Computed values

Within a mean-field microkinetic model on optB88-vdW//rev-vdW-DF2 (worse than guessing on published processes), thermal ALD of Ir on Ir(111) using sequential pulses of CpIr(C2H4)2, O<sub>2</sub> and H<sub>2</sub> (doses: 10 Pa for 2 s then 100 Pa for 10 s then 100 Pa for 10 s, with 5 s purges) (remark: this model missed its lab check; the model has no sink for the precursor's carbon, so any that stays limits growth) is found to have a low-temperature edge of the ALD window for temperatures scanned from 50 to 400 °C of 175 °C.
thermal ALD of W on W(110) from WCl6, then HI, then H2 (doses: 10 Pa for 2 s then 100 Pa for 10 s then 100 Pa for 10 s, with 5 s purges) was studied in a mean-field microkinetic model on r²SCAN+rVV10//rev-vdW-DF2 (worse than guessing on published processes) (remark: this model missed its lab check), where its low-temperature edge of the ALD window for temperatures scanned from 50 to 400 °C equals 300 °C and its highest temperature of the ALD window, scanned from 50 to 400 °C equals 400 °C.
Within a mean-field microkinetic model on optB88-vdW//rev-vdW-DF2 (worse than guessing on published processes), thermal ALD, film: MoSi<sub>2</sub>, starting surface: tetragonal MoSi<sub>2</sub>(112), Si-terminated, pulse sequence: MoF<sub>5</sub>, SiH<sub>3</sub>N(CH<sub>3</sub>)<sub>2</sub> (doses: 10 Pa for 2 s then 100 Pa for 10 s, with 5 s purges) (remark: this model missed its lab check; growth from the precursor alone may be false; saturation is unsure, as dense layers rebuild the surface; a dose's limit may be the assumed depth at some temperatures; near this end, growth that counts as self-limited may still rise with the dose) is found to have a low-temperature edge of the ALD window for temperatures scanned from 50 to 400 °C of 350 °C.